| crystal | space group | case | theory | remark | formation energy [eV per atom] |
|---|---|---|---|---|---|
| orthorhombic AlB5Sb6 | Amm2 | - | rev-vdW-DF2 | doubtful: it includes the strain energy of another functional's geometry | 0.88 |
| tetragonal FeSn2 (iron distannide) | P4/mmm | - | MACE-MPA-0 (machine-learned potential) | - | 0.11 |
| monoclinic ordered Sn0.25Ge0.125Si0.625 | Cm | - | PBE+rVV10L | doubtful: it includes the strain energy of another functional's geometry | 0.13 |
| cubic AuO2 (gold dioxide) | Fd-3m | - | GGA-PBEsol | doubtful: it includes the strain energy of another functional's geometry | 0.28 |
| rhombohedral TiVCN | R3m | - | LAK | doubtful: it includes the strain energy of another functional's geometry | -1.09 |
| BaPbZr2O6 | P4/mmm | - | DFT-LDA | - | -3.21 |
| rhombohedral Ni4SnO8 | R-3m | - | PBE+U | - | -1.13 |
| W2MoReS8 | P-6m2 | - | PET-OMat-S (machine-learned potential) | doubtful: it includes the strain energy of another functional's geometry | -0.69 |
| MnGeO4 | Cmmm | - | GGA-PBE | not the ground state | -1.64 |
| rhombohedral Ga3Al4P7 | R3m | ordered, space group R3m, 29% unlike pairs | MACE-MPA-0 (machine-learned potential) | - | -0.54 |
| V2W3C2N3 | Pm | - | SevenNet-l3i5 (machine-learned potential) | - | -0.52 |
| rhombohedral PbLa2ZrO6 | R32 | - | GGA-PBE | doubtful: it includes the strain energy of another functional's geometry | -2.67 |